First-principles data

We ran B2GP-PLYP-D3(BJ)//ωB97X-D3(BJ) on the gas-phase dissociative electron attachment e⁻ + SnMe3(dmp) → SnMe3 + dmp⁻ (dmp: 3-dimethylaminopropyl) (remark: not checked against measurements) and found that its thermodynamic energy threshold E_thr at 0 K is 2.98 eV.
We ran scalar-relativistic MP2 on a two-atom system of uncharged Cr and Ge in free space (lowest electronic state found, relative to the separate atoms) (remark: not checked against measurements) and found that its interatomic potential energy U(r) at r = 0.6 Å is 679.3 eV, its interatomic potential energy U(r) at r = 0.7 Å is 403.9 eV, its interatomic potential energy U(r) at r = 0.8 Å is 251.7 eV, its interatomic potential energy U(r) at r = 0.9 Å is 157.2 eV, its interatomic potential energy U(r) at r = 1 Å is 98.00 eV and its interatomic potential energy U(r) at r = 1.1 Å is 61.72 eV.
When EtOH adsorbed on amorphous SiO2 with 4.1 F per nm² (coverage 0.69 per nm², intact) is calculated with r2SCAN+rVV10 (remark: one small patch, and a learned potential made the glass; the surface is metastable, as it has a lower form), the E_def(surface) is 0.04 eV, the adsorbate preparation energy is 0.00 eV, the interaction energy between the deformed adsorbate and the deformed surface is -0.57 eV and the E_ads,nl (nonlocal dispersion part of the adsorption energy) is -0.32 eV.
When acidic Si–N hydrolysis (cluster: Si(CH₃)₂(NH₂)-NHSiH₃, model for: SiCN, etchant: aq. H₃O⁺) (3 further explicit waters, etchant at 1 mol/L, associative path) is calculated with r2SCAN-D4/SMD//B3LYP-D4 (remark: this method missed its lab check; the change with temperature is unreliable; ωB97M-V's Si-N barriers are far below those from measured etch rates), the log₁₀(k_TST/s⁻¹) per bond (80 °C, [etchant] = 1 M) is 7.2 and the log₁₀(k_TST/s⁻¹) per bond (160 °C, [etchant] = 1 M) is 7.8.
We ran r2SCAN+rVV10//rev-vdW-DF2 on the Si(CH₃)₂(OH)/W(110) adsorption system (remark: the same calculation in rev-vdW-DF2 missed its lab check) and found that its formation energy referenced to gas-phase CH₄, SiH₄, H₂O and H₂ is -2.28 eV.
We ran rev-vdW-DF2 on the bond scission of adsorbed CH₃NHCH₂ that gives CH₃NHCH* and H* on molybdenum (110) and found that its r(C···H) of the scissile bond in the transition structure is 1.62 Å, its transition-state imaginary-mode wavenumber with immobile slab atoms, sign dropped is 939 cm⁻¹, its net charge on the adsorbate at the saddle point (Bader partitioning) is -0.67 e and its zero-point energy contribution to the forward activation barrier is -0.16 eV.
We ran RPBE//rev-vdW-DF2 on the surface reaction SiH₃* → SiH₂* + H* on the Si-terminated IrSi(011) surface (axes b < a < c) (remark: not checked against measurements) and found that its reaction energy for separately adsorbed reactants and products is -0.21 eV.
When the gas-phase ion-pair formation e⁻ + PdMe2 → PdMe⁺ + CH3⁻ + e⁻ is calculated with PBE0-D3(BJ)//ωB97X-D3(BJ) (remark: not checked against measurements), the thermodynamic energy threshold E_thr at 0 K is 10.15 eV.